Simulation summary

Formula & System & Functional & Remark & Result \\
\hline
diamond cubic Si & (Bi$_{Si}$ + S$_{Si}$) complex, total spin moment of 0 μB in the +1 charge state and 1 μB in the 0 charge state & HSE06 + one-dimensional multiphonon theory & it has rearranged away from the named sites; from an extrapolated curve; other routes probably dominate; such values missed their lab check badly, and real capture can be far faster & direct nonradiative multiphonon electron capture cross section at T = 300 K, initial charge state +1 2.5e-14 cm²; direct nonradiative multiphonon electron capture cross section at T = 150 K, initial charge state +1 3.7e-14 cm²; direct nonradiative multiphonon electron capture cross section at T = 450 K, initial charge state +1 2e-14 cm²; C$_n$ (300 K, direct multiphonon capture, defect charge q = +1 before capture) 5.2e-07 cm³/s; activation energy of the electron capture cross-section near 300 K, charge state +1 -0.01 eV \\
Ta(HN(CH$_3$)$_2$)(NH)* dissociation to Ta(NH)* + HN(CH$_3$)$_2$* on ε-TaN(10-11) (N-terminated) & - & r2SCAN+rVV10//rev-vdW-DF2 & the same calculation in rev-vdW-DF2 missed its lab check & forward activation barrier from the adsorbed reactant 0.87 eV \\